Simulation summary

[DFT-LDA] TiO2 anatase, (001) film at -3% biaxial strain, space group I41/amd (remark: not checked against measurements; its symmetry isn't settled): strain energy relative to the unstrained cell = 53.8 meV per formula unit, in-plane stress (σ_xx + σ_yy)/2 (tensile positive) = -8.4 GPa